Calculated properties

compound	space group	theory	calculated Eg [eV]
calcium zirconium oxide	R3̄, #148	HSE06	6.53